DFT results

crystal	space group	case	functional	formation energy [eV/atom]
V2RhIr	Amm2	-	r2SCAN meta-GGA	-0.53
Zr2Ti5N8	C2/m	-	r2SCAN meta-GGA	-1.83
NaLaPd<sub>2</sub>	Fm-3m, #225	-	r2SCAN meta-GGA	-0.46
Cs<sub>5</sub>GdO<sub>4</sub>	Cmc2<sub>1</sub>, #36	-	r2SCAN meta-GGA	-1.76
Ca3Y2Ni7	P-3m1	-	r2SCAN meta-GGA	-0.09
Ba<sub>3</sub>Mg<sub>6</sub>Bi<sub>5</sub>Sb	Pnma, #62	-	HSE06 hybrid DFT	-0.76
Ni<sub>2</sub>RuZnGa<sub>2</sub>	P4/mmm, #123	-	r2SCAN meta-GGA	-0.34
BiSbBr<sub>6</sub>	R3, #146	-	HSE06+D3	-0.68
ZrPtGe	F-43m, #216	-	r2SCAN meta-GGA	-1.12
Nb<sub>3</sub>Rh<sub>2</sub>Pb<sub>2</sub>	I4/mmm, #139	-	r²SCAN+rVV10	-0.09
Ba2Ru	Fm-3m	no spin	r²SCAN+rVV10	0.43
CdGa2Se2S2	P21	-	HSE06+D3	-0.77
1T-Nb<sub>2</sub>CS<sub>2</sub>	-	-	rev-vdW-DF2	-0.99
AlB4O6N	P63mc	-	r2SCAN meta-GGA	-2.57
Sc<sub>3</sub>Si<sub>2</sub>	P4/mbm, #127	-	DFT (PBE)	-0.74
RbNaPd4P4	Amm2	-	r2SCAN meta-GGA	-0.53
ErNiGe<sub>3</sub>	Cmmm, #65	-	r2SCAN meta-GGA	-0.59
fluorite-type PtSn<sub>2</sub>	-	-	r²SCAN+rVV10	-0.45
NbAsS<sub>2</sub>	R-3m, #166	-	r²SCAN+rVV10	-0.90
cubic cesium zirconium iodide	-	-	r²SCAN+rVV10	-1.47
DyMnSi	Pnma, #62	-	r2SCAN meta-GGA	-0.67
NaCa<sub>3</sub>N	P6<sub>3</sub>/mmc, #194	-	r²SCAN+rVV10	-0.51
MoAlSi	P3<sub>2</sub>12, #153	-	r2SCAN meta-GGA	-0.41
Cs2Rh3Pb5	R-3m	-	DFT (PBE)	-0.12